β-Si3N4 (P63/m), interstitial Fe, charge 0, spin 1, about S6 symmetry, nucleus: N with 3 Si at 1.74 to 1.75 Å, 2.48 Å from the atom with the most spin, mean of 6 alike; r2SCAN on HSE06 geometries (remark: in a test radical the isotropic part was over 25% off the all-electron value); isotropic ¹⁴N hyperfine coupling a: 2.43 MHz; axial ¹⁴N hyperfine coupling b (A∥ = a + 2b): 0.72 MHz